Within LDA, monoclinic In2N4ScY (space group No. 12) is found to have a mean electron effective mass of 0.20 electron masses.
Within PET-MAD-S 1.6 (machine-learned potential), orthorhombic CdSe6Sn5 (space group No. 35) is found to have a volume of 28 Å³ per atom.
Within GLLB-SC, orthorhombic Al4As2PSb (space group No. 25) (+0.5% uniaxial strain along [001]) is found to have a calculated band gap of 1.7 eV.
Within PBE+D3(BJ), trigonal SSeZr (space group No. 156) is found to have a bulk modulus of 39 GPa.
Within PET-OMAD-S (machine-learned potential), monoclinic CoSe4V2 (space group No. 12) (+1% uniaxial strain along [100]) is found to have an energy relative to the unstrained cell of 0.756 meV/atom and a uniaxial stress, positive in tension of 1.497 GPa.
SrCaZrTiO6 (space group P-42c) (+2% uniaxial strain along [001], other dimensions held) was studied in HSE06, where its calculated smallest direct gap equals 4.383 eV.
Nb2SSe2Te (space group P3m1) (+1% biaxial strain in the (0001) plane, other dimensions held) was studied in PBE+D3(BJ), where its density of states within about 0.2 eV of the Fermi level equals 0.968 states/eV per atom, its energy relative to the unstrained cell equals 2.028 meV/atom and its mean in-plane stress, positive in tension equals 1.776 GPa.
SnSi3 (space group P-4m2) (on the lattice of GeSi3) was studied in PET-OMat-S (machine-learned potential) (remark: without LO-TO splitting), where its highest zone-center phonon frequency equals 523 cm⁻¹.